magnesium cadmium selenide MgCdSe2 (Pmn21, #31), (100)-oriented surface, 8.5 Å slab; HSE06@PBE; electron affinity χ 3.75 eV